r²SCAN predicts that CaSi2O5 (P-1) has a mean linear thermal expansion (1000 K) of 10.6 ppm/K.
r²SCAN gives BaZn(SO4)2 (P-3) a strongest infrared line of 1111 cm-1, a strongest infrared line's intensity of 3894 km/mol, a total infrared intensity of 7149 km/mol and a highest polar longitudinal frequency of 1213 cm-1.
r²SCAN predicts that B6Ba3Ge2O16 (P-1, #2) (evaluated at temperature T = 300 K) has a lattice thermal conductivity (a) of 2.3 W/(m K), a lattice thermal conductivity (b) of 1.2 W/(m K) and a lattice thermal conductivity (c) of 2.2 W/(m K).
r2SCAN + spin-orbit coupling gives AsNiRh (P4/nmm, #129) (remark: The undoped crystal's own electrons and holes change the coefficient by 10 μV/K or more up to 10²¹ per cm³ at 300 K, up to 10²¹ at 600 K and up to 10²¹ at 900 K, and the second set's often at heavier doping and lower temperature too. Those values, of which some even have their sign reversed, hang on the overlap, and on giving electrons and holes the same relaxation time. r2SCAN can close a real gap. HSE06 gives these bands no gap) a undoped Seebeck coefficient (a, 300 K) of -5 μV/K, a undoped Seebeck coefficient (a, 600 K) of -10 μV/K, a undoped Seebeck coefficient (a, 900 K) of -14 μV/K, a undoped Seebeck coefficient (c, 300 K) of -6 μV/K, a undoped Seebeck coefficient (c, 600 K) of -12 μV/K and a undoped Seebeck coefficient (c, 900 K) of -18 μV/K.
r²SCAN gives AsBaF5 (Pbcm, #57) a mean on site force constant (Ba) of 105 N/m, a mean on site force constant (As) of 318 N/m and a mean on site force constant (F) of 95 N/m.
r2SCAN + spin-orbit coupling gives holes in AlFO3Sr2 (P4/nmm, #129) a Seebeck coefficient at 300 K (doping 1e+18 per cm³) of 596 μV/K, a Seebeck coefficient at 300 K (doping 1e+19 per cm³) of 397 μV/K, a Seebeck coefficient at 300 K (doping 1e+20 per cm³) of 200 μV/K and a Seebeck coefficient at 300 K (doping 1e+21 per cm³) of 39 μV/K.
r²SCAN predicts that Ba3MgO9Ru2 (P-3m1, #164) (remark: without LO-TO splitting) has a top optical phonon of 742 cm-1.
r²SCAN gives PtIn2 (Fm-3m) a phonon-limited resistivity at 300 K of 6 μΩ cm.